Simulation summary

the aqueous oxidation of the Si-Si bond of SiH-Si at a corner of a ten-atom cage cut from silicon and capped with H, as on a (111) face (a cluster model of silicon) by H2O2 with NH3, 3 further explicit waters, etchant at 1 mol/L, its parts already together, multistep oxidation by LC-ωPBE-D3(BJ)/SMD//B3LYP-D4 (remark: this method missed its lab check) → relative Gibbs energy of the pre-reactive complex (25 °C, separated reactants as zero) 29.7 kJ mol⁻¹, relative Gibbs energy of TS1 (Si-O formation, 25 °C, separated reactants taken as zero) 64.0 kJ mol⁻¹, free energy ΔG_int at 25 °C of the reaction intermediate prior to bond scission relative to the free reactants 54.4 kJ mol⁻¹, relative free energy ΔG of transition state 2 (Si–O formation with rupture of Si–Si and O–O) at 25 °C with the separated reactants taken as zero 95.8 kJ mol⁻¹, free energy of the product complex with respect to the isolated reactants at 25 °C -416.8 kJ mol⁻¹
Ga–O bond cleavage by H3PO4 in the gallium silicate cluster model Ga(OH)2(H2O)-OSi(OH)3 in aqueous solution, with 3 extra explicit water molecules and 1 M etchant, route where the new group first attaches to the metal by r²SCAN-D4/SMD//B3LYP-D4 (remark: this method missed its lab check; includes the metal's uptake of water; the metal may hold too few waters; forms with a further bridge, which can be much lower, were left out) → relative Gibbs energy of the pre-reactive complex (25 °C, separated reactants as zero) -35.1 kJ mol⁻¹, G(first intermediate) − G(separated reactants) at 25 °C (intermediate with the bond intact and a new non-water group on the metal) -10.7 kJ mol⁻¹, Gibbs free energy change from the isolated reactants to the second transition state (hydrogen transfer) at 25 °C -14.3 kJ mol⁻¹, ΔG(separated reactants → Int2) at 25 °C, with the bond still intact and a new ligand other than water on the metal -50.6 kJ mol⁻¹, Gibbs free energy of the third intermediate (bond intact, new non-water ligand on the metal) relative to the separated reactants at 25 °C -37.2 kJ mol⁻¹, G(TS4) − G(separated reactants) for Ga-O cleavage at 25 °C -22.2 kJ mol⁻¹
acid hydrolysis of the Si–O bond in SiF3-OSn(OH)3 (tin silicate cluster model) with H3O⁺ in aqueous solution, with 3 extra explicit water molecules and 1 M etchant, via an associative route by ωB97M-V/C-PCM//B3LYP-D4 (remark: this method missed its lab check; includes the metal's uptake of water; the metal may hold too few waters; forms with a further bridge, which can be much lower, were left out) → relative Gibbs energy of the pre-reactive complex (25 °C, separated reactants as zero) -30.3 kJ mol⁻¹, ΔG at 25 °C from the separated reactants to the first transition state (Si–O bond formation with hydrogen transfer) 0.0 kJ mol⁻¹, G(first intermediate, adduct) − G(separated reactants) at 25 °C -13.3 kJ mol⁻¹, free energy of intermediate 2 (an adduct) with respect to the isolated reactants at 25 °C -17.6 kJ mol⁻¹, Gibbs free energy change from the isolated reactants to transition state 3 (silicon–oxygen bond scission) at 25 °C -5.1 kJ mol⁻¹, free energy of the product complex with respect to the isolated reactants at 25 °C 2.0 kJ mol⁻¹
the aqueous oxidation of the Si-Si bond of Si(OH)3-Si(SiH3)3 (a cluster model of silicon) by peracetic acid, 3 further explicit waters, etchant at 1 mol/L, multistep oxidation by LC-ωPBE-D3(BJ)/SMD//B3LYP-D4 (remark: this method missed its lab check) → relative Gibbs energy of the pre-reactive complex (25 °C, separated reactants as zero) 13.6 kJ mol⁻¹, ΔG at 25 °C from the separated reactants to the first transition state (Si–O bond formation with hydrogen transfer) 72.9 kJ mol⁻¹, G(first intermediate, adduct) − G(separated reactants) at 25 °C 69.8 kJ mol⁻¹, free energy of intermediate 2 (an adduct) with respect to the isolated reactants at 25 °C 50.5 kJ mol⁻¹, relative Gibbs free energy G_rel of TS3 versus separated reactants, Si-O formation, Si-Si and O-O bond breaking and H transfer, 25 °C 84.3 kJ mol⁻¹, free energy of the product complex with respect to the isolated reactants at 25 °C -495.6 kJ mol⁻¹
Si–Si bond scission by aqueous HF2⁻ in SiF3-Si(SiH3)(GeH3)2 (SiGe cluster model), with 3 extra explicit water molecules and 1 M etchant, via an associative route by LC-ωPBE-D3(BJ)/SMD//B3LYP-D4 (remark: this method missed its lab check) → relative Gibbs energy of the pre-reactive complex (25 °C, separated reactants as zero) 26.7 kJ mol⁻¹, relative Gibbs energy of TS1 (Si-F formation, 25 °C, separated reactants taken as zero) 28.0 kJ mol⁻¹, G(first intermediate, adduct) − G(separated reactants) at 25 °C -9.7 kJ mol⁻¹, free energy of the second transition state (Si–F bond formation and hydrogen transfer) with respect to the isolated reactants at 25 °C 15.9 kJ mol⁻¹, free energy of intermediate 2 (an adduct) with respect to the isolated reactants at 25 °C 0.1 kJ mol⁻¹, Gibbs energy at 25 °C of the third reaction intermediate (bond broken, new group bonded to the center) minus that of the separated reactants 20.1 kJ mol⁻¹
aqueous-phase oxidation of the Ge-Ge bond of GeH(GeH3)(OH)-GeH3 (Ge cluster model) by H2O2 + HF, microsolvated by 3 additional waters, 1 M etchant with its components preassociated, oxidation via a stepwise route by ωB97M-V/SMD//B3LYP-D4 (remark: this method missed its lab check) → relative Gibbs energy of the pre-reactive complex (25 °C, separated reactants as zero) 16.7 kJ mol⁻¹, Gibbs free energy of the intermediate (adduct) relative to the separated reactants at 25 °C 21.4 kJ mol⁻¹, Gibbs free energy change from the separate reactants to transition state 2 (Ge–O bond formation, Ge–Ge and O–O bond rupture, H transfer) at 25 °C 134.8 kJ mol⁻¹, free energy of the product complex with respect to the isolated reactants at 25 °C -361.1 kJ mol⁻¹
the aqueous cleavage of the Si-Si bond of SiF2-Si on an edge of a ten-atom cage cut from silicon and capped with H, as on a (100) face (a cluster model of silicon) by HF with H3O⁺, 3 further explicit waters, etchant at 1 mol/L, its parts already together, associative path by ωB97M-V/C-PCM//B3LYP-D4 (remark: this method missed its lab check) → relative Gibbs energy of the pre-reactive complex (25 °C, separated reactants as zero) 45.2 kJ mol⁻¹, ΔG at 25 °C from the separated reactants to the first transition state (Si–F bond formation with hydrogen transfer) 65.1 kJ mol⁻¹, G(first intermediate, adduct) − G(separated reactants) at 25 °C 71.2 kJ mol⁻¹, relative Gibbs energy ΔG of INT2 (bond cleaved, incoming group bound to the central atom, 25 °C, separated reactants as zero) 118.7 kJ mol⁻¹, G(TS3, 2 H transfers) − ΣG(isolated reactants) at 25 °C 120.9 kJ mol⁻¹, free energy of the product complex with respect to the isolated reactants at 25 °C -79.9 kJ mol⁻¹
the aqueous cleavage of the Si-Si bond of SiH2(SiH3)-SiH3 (a cluster model of silicon) by HF, 1 further explicit water, etchant at 1 mol/L, associative path by LC-ωPBE-D3(BJ)/SMD//B3LYP-D4 (remark: this method missed its lab check) → relative Gibbs energy of the pre-reactive complex (25 °C, separated reactants as zero) 22.5 kJ mol⁻¹, ΔG at 25 °C from the separated reactants to the first transition state (Si–F bond formation with hydrogen transfer) 159.2 kJ mol⁻¹, G_rel(TS2) for Si-Si scission and H transfer (T = 25 °C, isolated reactants = 0) 162.5 kJ mol⁻¹, free energy of the product complex with respect to the isolated reactants at 25 °C -39.7 kJ mol⁻¹